MoF6* + B* → MoF5* + BF* over Mo(110) at an B precoverage of 23.2 per nm², slab area 1.12 × 10⁻¹⁴ cm² per cell | harmonic transition-state theory on optB88-vdW//rev-vdW-DF2 (remark: the same calculation in rev-vdW-DF2 missed its lab check on clean surfaces' barriers; a ligand has nearly left the adsorbed molecule; only an estimate, as no saddle converged) | log10 of the backward rate constant in s⁻¹ (300 °C, per site at unit coverages) -2.4
NbI5* + SiCl3* → NbI4* + SiCl3I* on NbSi2(10-12) (Si termination) | harmonic transition-state theory on optB88-vdW//rev-vdW-DF2 (remark: the same calculation in rev-vdW-DF2 missed its lab check on barriers; the surface itself rearranges; further bonds break past the saddle) | log10 of the backward rate constant in s⁻¹ (300 °C, per site at unit coverages) 7.2
the reaction AlH(CH3)2I* + Cu* → AlH(CH3)I* + Cu(CH3)* on Al-terminated θ-CuAl2(001) | harmonic transition-state theory on r2SCAN+rVV10//rev-vdW-DF2 (remark: the same calculation in rev-vdW-DF2 missed its lab check on barriers; the saddle is only one stage's, and another may be higher; DFT didn't follow the whole path) | log10 of the backward rate constant in s⁻¹ (300 °C, per site at unit coverages) 5.5
reaction NH3* + F* → NH2* + HF* on Al-terminated Al3Ti(110) | harmonic transition-state theory on rev-vdW-DF2 (remark: this method missed its lab check on barriers) | log10 of the backward rate constant in s⁻¹ (300 °C, per site at unit coverages) 7.9
Cl2* ⟶ 2 Cl* on CoSi2(111) with Si termination | harmonic transition-state theory on rev-vdW-DF2 (remark: this method missed its lab check on barriers; no saddle, as the path falls straight to the products; a reactant or product has no intact minimum) | log10 of the backward rate constant in s⁻¹ (300 °C, per site at unit coverages) -14.2
dissociation of adsorbed SiClN(CH3)2 into adsorbed SiN(CH3)2 and Cl on Si/Ti-terminated C54 TiSi2(131) (a < b < c setting) | harmonic transition-state theory on rev-vdW-DF2 (remark: this method missed its lab check on barriers; no saddle, as the path falls straight to the products; a reactant or product has no intact minimum) | log10 of the backward rate constant in s⁻¹ (300 °C, per site at unit coverages) 7.8
surface reaction CuI(ads) + B(ads) → Cu(ads) + BI(ads) on Cu(111) | harmonic transition-state theory on RPBE//rev-vdW-DF2 (remark: the saddle is only one stage's, and another may be higher; DFT didn't follow the whole path) | log10 of the backward rate constant in s⁻¹ (300 °C, per site at unit coverages) 7.9
the reaction SiFI3* → SiI3* + F* on Si-terminated tetragonal MoSi2(112) | harmonic transition-state theory on rev-vdW-DF2 (remark: this method missed its lab check on barriers; the path may rise further; a lower path, on which other bonds change too, may exist; the barrier may be far too high, as the path may not begin at the reactant's lowest pose; only an estimate, as no saddle converged) | log10 of the backward rate constant in s⁻¹ (300 °C, per site at unit coverages) -7.3 | log10 of the reaction probability per collision from the gas (300 °C) -6.1
the reaction SiH3N(C(CH3)(NCH3))(CH3)* → SiH2N(C(CH3)(NCH3))(CH3)* + H* on Co(0001) | harmonic transition-state theory on r2SCAN+rVV10//rev-vdW-DF2 (remark: the same calculation in rev-vdW-DF2 missed its lab check on barriers; it probably has a faster way to split; only an estimate, as no saddle converged; a reactant or product has no intact minimum) | log10 of the backward rate constant in s⁻¹ (300 °C, per site at unit coverages) -9.9
Me-amd loss from adsorbed Al(Me-amd)(CH3)2, giving Al(CH3)2* + Me-amd*, on Al/Rh-terminated RhAl(110), Me-amd: N,N'-dimethylacetamidinate | harmonic transition-state theory on RPBE//rev-vdW-DF2 (remark: only an estimate, as no saddle converged) | log10 of the backward rate constant in s⁻¹ (300 °C, per site at unit coverages) 8.9 | log10 of the reaction probability per collision from the gas (300 °C) -12.4
the reaction TiF4* + AlH3* → AlH3F* + TiF3* on Al-terminated γ-TiAl(110) | harmonic transition-state theory on RPBE//rev-vdW-DF2 (remark: a bond is so stretched that an adsorbate may be little more than its pieces; may include the slab's own magnetism) | log10 of the backward rate constant in s⁻¹ (300 °C, per site at unit coverages) 8.1
reaction HI* + O* → OH* + I* on Si-terminated MnP-type RhSi(011) (axes b < a < c) | harmonic transition-state theory on optB88-vdW//rev-vdW-DF2 (remark: the same calculation in rev-vdW-DF2 missed its lab check on barriers; probably too high; no saddle, as the path falls straight to the products) | log10 of the backward rate constant in s⁻¹ (300 °C, per site at unit coverages) -5.6
the reaction Al(EtCp)I* → Al(EtCp)* + I* on Al/Ni-terminated NiAl(110) | harmonic transition-state theory on RPBE//rev-vdW-DF2 (remark: no saddle was found on the path) | log10 of the backward rate constant in s⁻¹ (300 °C, per site at unit coverages) 7.3
CCHCC* dissociation into CHC* and C2* on the Al/Co-terminated CoAl(110) surface | harmonic transition-state theory on rev-vdW-DF2 (remark: this method missed its lab check on barriers; the program warned about an electronic state) | log10 of the backward rate constant in s⁻¹ (300 °C, per site at unit coverages) 6.3
I elimination from adsorbed cyclo[CH(SiI3)CHCHCHCH] to adsorbed cyclo[CH(SiI2)CHCHCHCH] plus adsorbed I on the Si-terminated TaSi2(10-12) surface | harmonic transition-state theory on optB88-vdW//rev-vdW-DF2 (remark: the same calculation in rev-vdW-DF2 missed its lab check on barriers; the surface itself rearranges) | log10 of the backward rate constant in s⁻¹ (300 °C, per site at unit coverages) -7.1
CNH(a) → NH(a) + C(a) on Rh(111) precovered with 4.0 × 10¹⁴ C atoms/cm², slab area 1.01 × 10⁻¹⁴ cm² per cell | harmonic transition-state theory on rev-vdW-DF2 (remark: this method missed its lab check on clean surfaces' barriers; the layer rearranges into a higher form than its reference, and a lower one may exist; the barrier may be too high, as the path starts above the reactants' lowest state) | log10 of the backward rate constant in s⁻¹ (300 °C, per site at unit coverages) -0.4
O2(ad) → 2 O(ad) on Ru(0001) (EtCp precoverage: 1.9 nm⁻²), slab area 1.59 × 10⁻¹⁴ cm² per cell | harmonic transition-state theory on RPBE//rev-vdW-DF2 (remark: no saddle, as the path falls straight to the products) | log10 of the backward rate constant in s⁻¹ (300 °C, per site at unit coverages) -12.4
WOI2* dissociation to WI2* + O* at the (110) surface of tungsten | harmonic transition-state theory on rev-vdW-DF2 (remark: this method missed its lab check on barriers; a bond is so stretched that an adsorbate may be little more than its pieces; further bonds break past the saddle) | log10 of the backward rate constant in s⁻¹ (300 °C, per site at unit coverages) -0.3
SiCl2I2(ads) → SiCl2I(ads) + I(ads) on CoSi(100) with mixed Co/Si termination | harmonic transition-state theory on r2SCAN+rVV10//rev-vdW-DF2 (remark: the same calculation in rev-vdW-DF2 missed its lab check on barriers; the slab's lower magnetic state isn't used) | log10 of the backward rate constant in s⁻¹ (300 °C, per site at unit coverages) -3.0 | log10 of the reaction probability per collision from the gas (300 °C) 0.0
the reaction Mo(NH2)* → Mo(NH)* + H* on Mo/N-terminated β-Mo2N(001) | harmonic transition-state theory on RPBE//rev-vdW-DF2 (remark: the program warned about an electronic state) | log10 of the backward rate constant in s⁻¹ (300 °C, per site at unit coverages) 2.4
reaction Ta(N(CH3)2)5* + H* → Ta(N(CH3)2)4* + HN(CH3)2* on Al-terminated Al3Ta(110) | harmonic transition-state theory on optB88-vdW//rev-vdW-DF2 (remark: the same calculation in rev-vdW-DF2 missed its lab check on barriers; the saddle is only one stage's, and another may be higher; DFT didn't follow the whole path) | log10 of the backward rate constant in s⁻¹ (300 °C, per site at unit coverages) -4.9
elementary step SiH* → H* + Si* on the Ni-terminated (100) surface of δ-phase Ni2Si in the b < a < c axis setting | harmonic transition-state theory on RPBE//rev-vdW-DF2 (remark: the surface itself rearranges) | log10 of the backward rate constant in s⁻¹ (300 °C, per site at unit coverages) 9.6
surface step CH2C(CH)C(CH2)CH2(ads) → CH2C(CH2)C(CH)CH(ads) + H(ads) on CsCl-structured RuSi(110) with mixed Ru/Si termination | harmonic transition-state theory on RPBE//rev-vdW-DF2 (remark: the surface itself rearranges) | log10 of the backward rate constant in s⁻¹ (300 °C, per site at unit coverages) 5.4
SiH2N(C(CH3)(NCH3))(CH3)* → SiHN(C(CH3)(NCH3))(CH3)* + H* on the Ni/Si-terminated NiSi(111) surface | harmonic transition-state theory on optB88-vdW//rev-vdW-DF2 (remark: the same calculation in rev-vdW-DF2 missed its lab check on barriers; the surface itself rearranges; the barrier may be too low, as DFT didn't follow the whole path) | log10 of the backward rate constant in s⁻¹ (300 °C, per site at unit coverages) 5.3